Calculated properties

With RPBE//r2SCAN+rVV10, we obtain for the reaction Hf* + 4 F* + 3 HNMe2(g) → Hf vacancy + HfF(NMe2)3(g) + 3 HF(g) at a top Hf atom (originally bonded to 6 F) on HfF4 (100) (cell area 1.52 nm²) (remark: r2SCAN+rVV10 missed its lab check on which materials etch) an overall reaction energy per atom removed of 4.56 eV.
With rev-vdW-DF2, we obtain for the band of the symmetric Si-H stretch of SiH3 bonded to Sn (one mode per cell) at the reacting site after the step SiH4(g) → SiH3* + H* (at the two atoms of one dimer (bare Si and bare Sn)) on clean Si(001)-(2×1) surface (simulation cell of 2.4 nm²) (remark: the product may have lower forms) a mean length of the stretching bonds of 1.497 Å.
With optB88-vdW//r2SCAN+rVV10, we obtain for the reaction C6H6N* + NH3 → aniline + NH2* at a full inhibitor layer of aniline (bound by aniline → C6H6N* + ½ H2; 2.0 per nm²) on bare W(110) (1.48 nm² cell) (remark: r2SCAN+rVV10 missed its lab check on layers' densities and losses; the reference surface relaxed to a lower form) a reaction energy (from the separated reactants to the adsorbed products) of -0.17 eV, a reaction energy (from the separated reactants to the separated products) of 1.24 eV and a desorption energy of the gaseous product of 1.41 eV.
With rev-vdW-DF2, we obtain for surface-bound Si(CH3)(N(C(CH3)(NCH3))(CH3)) on a (111)-oriented iridium substrate a net Bader charge on the adsorbate of 1.02 e, a work function change on adsorption (one adsorbate per 1.03 nm²) of -2.06 eV and a highest harmonic wavenumber of the adsorbate of 3089 cm-1.
With rev-vdW-DF2//r2SCAN+rVV10, we obtain for the reaction MoOCl4 → MoOCl3* + Cl* on W native oxide, modeled as a-WO3 with 4.1 OH/nm² (supercell area of 1.46 nm²) (remark: r2SCAN+rVV10 missed its lab check on barriers; one patch of a glass that a learned potential made) an activation barrier (from the adsorbed state) of 0.60 eV and a transition-state energy (relative to the separated reactants) of -0.19 eV.
With rev-vdW-DF2//r2SCAN+rVV10, we obtain for the reaction Hf(N2H4)* + N2H4(g) → Hf(N2H4)2* at a top Hf atom (originally bonded to 4 O and 3 Cl) on HfO2(-111) (monoclinic, chlorinated surface, 9.2 Cl/nm²) (cell area 1.31 nm²) (remark: not checked against measurements; includes the strain of a crowded layer; may include a rearrangement of the surface) a reaction energy of the ligand's uptake of -0.99 eV.
Calculations on orthorhombic WO2 (Pnma) with RPBE//rev-vdW-DF2 (remark: not checked against measurements) yield a harmonic free energy of formation at 200 °C (from solid W and O2 gas at 1 bar) of -1.390 eV/atom, a harmonic free energy of formation at 300 °C (from solid W and O2 gas at 1 bar) of -1.327 eV/atom and a harmonic free energy of formation at 400 °C (from solid W and O2 gas at 1 bar) of -1.264 eV/atom.
Calculations on gaseous WOCl4(NCMe)⁻ (doublet, in loosely held pieces, anion of: (acetonitrile)tetrachlorooxotungsten) with ωB97X-D3(BJ) yield a zero-point energy of 1.490 eV.
Calculations on the complex formed by B at a substitutional site and N at a substitutional site in diamond (C) (most favourable atomic arrangement for each defect charge) with r2SCAN yield a transition level above valence band (0/-1) of 4.10 eV, a pressure coefficient of the transition level's height above the valence band (0/-1) of 13 meV/GPa and a pressure coefficient of the transition level's depth below the conduction band (0/-1) of -7 meV/GPa.
Calculations on gaseous MoO2Cl(NEt2) (name: chloro(diethylamido)dioxomolybdenum) with B2GP-PLYP-D3(BJ)//ωB97X-D3(BJ) (remark: not checked against measurements) yield a vertical ionization energy of 9.33 eV, a vertical electron affinity of 0.27 eV, an adiabatic electron affinity of 1.35 eV and an anion vertical detachment energy of 2.19 eV.
With ωB97M-V//ωB97X-D3(BJ), we obtain for the gas-phase dissociation ZnCl(iPr-amd)⁻ → Zn(iPr-amd)⁻ + Cl (iPr-amd: N,N'-diisopropylacetamidinato) (remark: not checked against measurements) a dissociation energy at 0 K of 3.87 eV.
With r2SCAN+rVV10, we obtain for the reaction N-H* + HfCl4 → N-HfCl3* + HCl at a full inhibitor layer of butanoic acid (bound by nPrCOOH + NH2* → C4H7O2* + NH3; 4.3 per nm²) on a-Si3N4 slab terminated by NH2 (4.3 nm⁻²) and NH (4.3 nm⁻²) (supercell area of 1.16 nm²) (remark: not checked against measurements; from a constrained structure, not a true saddle; its edge-sharing tetrahedra may be unusually reactive; one patch of a glass that a learned potential made; the slab has a lower form; the true top may be higher) a transition-state energy (relative to the separated reactants) of 0.24 eV, an activation barrier (from the adsorbed state) of 1.45 eV and a shift of the transition-state energy by the inhibitor (inhibited less uninhibited surface, each at its best site) of 1.53 eV.
Calculations on the Ne + Cs system (two neutral atoms in free space) (lowest state found, E(AB) − E(A) − E(B)) with scalar-relativistic Hartree-Fock (remark: not checked against measurements) yield an interaction energy (0.2 Å apart) of 9739.1 eV, an interaction energy (0.25 Å apart) of 6007.4 eV, an interaction energy (0.3 Å apart) of 3994.4 eV, an interaction energy (0.4 Å apart) of 1986.0 eV, an interaction energy (0.45 Å apart) of 1438.4 eV and an interaction energy (0.5 Å apart) of 1066.1 eV.
With binary-encounter-Bethe (BEB) theory on Hartree-Fock orbitals with an ωB97M-V threshold, we obtain for gaseous [LiF]2 (name: lithium fluoride dimer) (remark: not checked against measurements; its ionization threshold is unsure) a peak total electron-impact ionization cross section of 4.93 Å² and an electron energy at the peak of the ionization cross section of 102 eV.
Calculations on a free-standing (101) film of 12 cation layers cut from polar orthorhombic (Pca21) ZrO2 (polar axis c, with 3 H2O taken up on each face and 1 × (H⁺ taken off on the positive face and H⁺ added on the negative face) per 37 Å² cell) with r2SCAN+rVV10 (remark: not checked against measurements) yield a change from the bulk in the spacing between cation layers 7 and 8 (counted from the polarization's positive face) of -0.1 %, a change from the bulk in the spacing between cation layers 8 and 9 (counted from the polarization's positive face) of 0.0 %, a change from the bulk in the spacing between cation layers 9 and 10 (counted from the polarization's positive face) of 0.3 %, a change from the bulk in the spacing between cation layers 10 and 11 (counted from the polarization's positive face) of -0.3 % and a change from the bulk in the spacing between cation layers 11 and 12 (counted from the polarization's positive face) of -0.7 %.
Calculations on inward hydrogen diffusion at CoSi2(111) (Si-terminated) (hydrogen at 2.0 atoms per nm², moving from its lowest energy minimum at depths up to 2.58 Å to its lowest at depths of 2.58 to 5.16 Å) with RPBE on rescaled rev-vdW-DF2 geometries (remark: not checked against measurements; the thin clean slab is slightly more stable with its upper planes slid) yield an overall barrier (without zero-point energy) of 0.30 eV.
With binary-encounter-Bethe (BEB) theory on Hartree-Fock orbitals with an ωB97M-V threshold, we obtain for gaseous RuCp(dmpd) (name: (cyclopentadienyl)(2,4-dimethylpentadienyl)ruthenium) (remark: not checked against measurements; Hartree-Fock's electronic state may differ from DFT's) a peak total electron-impact ionization cross section of 33.4 Å² and an electron energy at the peak of the ionization cross section of 74 eV.
With r2SCAN, we obtain for the complex formed by a B dopant on a Si site and O in an interstitial position in zinc-blende Si0.5Ge0.5 (atomically ordered alloy, global-minimum geometry for each charge state q) (remark: not checked against measurements) a relaxation volume (charge -1, Fermi level at the valence band top) of -4.5 Å³, a relaxation volume (charge -1, Fermi level at the conduction band bottom) of -1.7 Å³, a slope of the formation energy with tensile biaxial strain in the (001) plane (charge -1, Fermi level at the valence band top, minimum over orientations) of 21 meV/%, a slope of the formation energy with tensile biaxial strain in the (001) plane (charge -1, Fermi level at the valence band top, maximum over orientations) of 36 meV/%, a slope of the formation energy with tensile strain under uniaxial stress along [110] (charge -1, Fermi level at the valence band top, minimum over orientations) of -41 meV/% and a slope of the formation energy with tensile strain under uniaxial stress along [110] (charge -1, Fermi level at the valence band top, maximum over orientations) of 65 meV/%.
With ωB97M-V//ωB97X-D3(BJ), we obtain for the gas-phase dissociation In(OH)3⁻ → In(OH)2⁻ + OH (remark: not checked against measurements) a dissociation energy at 0 K of 2.42 eV.
With ωB97X-D3(BJ), we obtain for the exchange reaction MoCl4(g) + Al(CH3)3(g) → Mo(CH3)Cl3(g) + Al(CH3)2Cl(g) a Mo-Cl distance (reacting bond in the first reactant) of 2.22 Å, a Mo-Cl Mayer bond order (reacting bond in the first reactant) of 1.12, a Hirshfeld charge on the Mo in the first reactant of 0.61 e, a Al-C distance (reacting bond in the second reactant) of 1.96 Å, a Al-C Mayer bond order (reacting bond in the second reactant) of 1.05 and a Hirshfeld charge on the Al in the second reactant of 0.59 e.
With r2SCAN ΔSCF, we obtain for a Zn atom (neighbours O at 1.93, 1.94, 1.96 and 2.33 Å; nearest metal Zn at 2.89 Å; 2.58 Å from the defect) at interstitial H (charge +1; as a hydroxyl; nearest metals Ga at 2.4 Å, Ga at 2.6 Å, Zn at 2.6 Å, Zn at 2.6 Å and Zn at 2.6 Å) in amorphous Ga-Zn oxide (Ga:Zn = 1:1) (remark: not checked against measurements; a learned potential made the glass; includes a lasting rearrangement of the glass; without the cell's charged background, about 0.2 eV higher per unit of positive charge) a core-level Zn 2p binding-energy shift (relative to its element's mean in the defect-free film) of 0.76 eV.
Calculations on a shorted capacitor of polar (Pca21) Hf0.5Zr0.5O2 (001) between Ti-ended TiN(111) electrodes (8 cation planes thick, ordered alloy, rock-salt TiN strained to fit the film, abrupt single-domain model, polarization counted from cubic fluorite, at the interface that the polarization points toward) with r2SCAN+rVV10 (remark: not checked against measurements; the film became distorted at an interface; the film reconstructed here) yield a distance from the film's outermost cations to the electrode's first plane of 2.63 Å, a buckling of the electrode's first plane of 0.21 Å, a Bader charge of the nearer half of the electrode of 5.90 e/nm², a mean Bader charge of the film's outermost O of -1.41 e and a greatest height of the film's O beyond its outermost cations of 1.54 Å.
With CCSD(T)//ωB97X-D3(BJ), we obtain for F⁻ formation from gaseous InF3(C2H4) by electron-induced ion-pair dissociation, leaving InF2(C2H4)⁺ (remark: not checked against measurements) a thermochemical threshold energy at 0 K of 9.15 eV.
With r2SCAN, we obtain for the Σ51 (117)[1-10] symmetric tilt grain boundary in rock-salt HfN (remark: not checked against measurements; may depend on the cell's size) a work of separation to the crystal's plain, relaxed faces of 2.07 J/m².
With rev-vdW-DF2, we obtain for decomposition of adsorbed CH3OH to adsorbed CH3 and adsorbed OH on the Rh(211) surface (remark: a lower path, on which other bonds change too, may exist) a C-O distance in the transition state (breaking bond) of 2.05 Å, a magnitude of the transition state's imaginary frequency (rigid slab) of 521 cm-1, a net Bader charge on the adsorbate in the transition state of -0.18 e and a zero-point correction to the forward barrier of -0.14 eV.
Calculations on the gas-phase dissociation GeMe3(OSiH3)⁺ → GeMe3 + SiH3O⁺ (rearranged) with ωB97M-V//ωB97X-D3(BJ) (remark: not checked against measurements) yield a dissociation energy at 0 K of 1.71 eV.
With a collision-limit estimate on CCSD(T)//PBE0-D3(BJ), we obtain for the gas-phase reaction Ta(CF3)F4 → Ta(CF3)F3 + F (remark: not checked against measurements) a log10 of an upper bound on the high-pressure rate constant in s⁻¹ (200 °C) of -46.4, a log10 of an upper bound on the high-pressure rate constant in s⁻¹ (300 °C) of -35.2 and a log10 of an upper bound on the high-pressure rate constant in s⁻¹ (400 °C) of -27.4.
With r2SCAN, we obtain for a Zn atom (neighbours O at 1.91, 1.92 and 1.97 Å; nearest metal Ga at 2.76 Å; 1.77 Å from the defect) at an O vacancy (charge +1; the missing O was bonded to 2 Ga and 1 Zn; nearest metals Ga at 1.6 Å, Zn at 1.8 Å, Ga at 2.1 Å, Zn at 3.4 Å and Zn at 3.4 Å) in amorphous Ga-Zn oxide (Ga:Zn = 1:5) (remark: not checked against measurements; a learned potential made the glass; the isotropic part lacks core polarization; this form is never the stable one in HSE06) an isotropic ⁶⁷Zn hyperfine coupling of 48.7 MHz, a principal ⁶⁷Zn hyperfine value (smallest in size) of 35.1 MHz, a principal ⁶⁷Zn hyperfine value (middle in size) of 42.9 MHz and a principal ⁶⁷Zn hyperfine value (largest in size) of 68.1 MHz.
Calculations on the gas-phase reaction Nb(tBu)F4 → NbF4 + tBu with a collision-limit estimate on ωB97M-V//PBE0-D3(BJ) (remark: not checked against measurements) yield a log10 of an upper bound on the high-pressure rate constant in s⁻¹ (200 °C) of -1.8, a log10 of an upper bound on the high-pressure rate constant in s⁻¹ (300 °C) of 1.8 and a log10 of an upper bound on the high-pressure rate constant in s⁻¹ (400 °C) of 4.4.
Calculations on the TiH3 + Cl⁺ dissociation channel of the isolated, rearranged TiH3Cl⁺ ion with ωB97M-V//ωB97X-D3(BJ) (remark: not checked against measurements) yield a dissociation energy at 0 K of 9.60 eV.
Calculations on the reaction Al* + 3 F* + HBr(g) → Al vacancy + AlF2Br(g) + HF(g) at a top Al atom (originally bonded to 4 F and 2 O) on amorphous-phase AlOF (rebuilt surface structure, A_cell = 1.39 nm²) with r2SCAN+rVV10 (remark: this method missed its lab check on which materials etch; one site of one small amorphous model) yield an overall reaction energy per atom removed of 5.80 eV.
Calculations on tris(acetylacetonato)iridium adsorbed on a full inhibitor layer of (dimethylamino)trimethylsilane (bound by SiMe3(NMe2) + H* → SiC3H9* + C2H7N; 2.8 per nm²), less one molecule per cell, on amorphous SiO2 film surface with an areal OH density of 4.1/nm² (supercell area of 1.45 nm²) with r2SCAN+rVV10 (remark: one patch of a glass that a learned potential made; the slab has a lower form) yield a shortest distance from the molecule's C to an inhibitor's H of 2.62 Å, a height of the precursor's Ir above the undisturbed layer's top heavy atom of 2.2 Å and a net Bader charge of the adsorbed molecule of 0.01 e.